Computed values

Crystal & Case & Method & Result \\
\hline
(Zn, Si) co-doped layered hexagonal AlN with 16.7% Zn and 16.7% Si on the cation sites, layers held flat & clamped to the wurtzite phase's (0001) plane at +2% biaxial strain, one quasi-random Al32Zn8Si8N48 cell & r2SCAN+rVV10 & mean Bader charge of Al 2.52 e; mean Bader charge of Zn 1.15 e; mean Bader charge of Si 3.16 e; mean Bader charge of N -2.40 e \\
rock salt Al0.67Sc0.33N with Ca on 8.33% of the cation sites and Ti on 8.33% of the cation sites & stress-free, one quasi-random Al24Sc16Ti4Ca4N48 cell & r2SCAN+rVV10 & mean Bader charge of Al 2.51 e; mean Bader charge of Sc 1.89 e; mean Bader charge of Ca 1.38 e; mean Bader charge of Ti 2.07 e; mean Bader charge of N -2.17 e \\